1. wurtzite AlN (space group P63mc), B on Al's site next to Si on Al's site, charge 0, spin 1/2, about C1 symmetry, nucleus: Al with 4 N at 1.89 to 1.92 Å, 3.11 Å from the atom with the most spin: HSE06 quadrupole coupling constant CQ(²⁷Al) 2.06 MHz, EFG asymmetry parameter η 0.85, net unpaired spin inside the atomic Voronoi polyhedron 0.014 electrons, PAW-sphere s spin population of the atom 0.002 electrons, l = 1 component of the spin population in the atom's PAW sphere 0.003 electrons, Nd↑ − Nd↓ in the atom's PAW sphere 0.002 electrons
2. theta-Al2O3, H_i–H_i pair, charge +1, spin 1/2, about C1 symmetry, nucleus: Al with 6 O at 1.85 to 2.01 Å, 3.99 Å from the atom with the most spin: HSE06 (remark: this charge is never the stable one) quadrupole coupling constant CQ(²⁷Al) 3.21 MHz, EFG asymmetry parameter η 0.39, net unpaired spin inside the atomic Voronoi polyhedron 0.005 electrons, PAW-sphere s spin population of the atom 0.002 electrons, l = 1 component of the spin population in the atom's PAW sphere 0.002 electrons, Nd↑ − Nd↓ in the atom's PAW sphere 0.001 electrons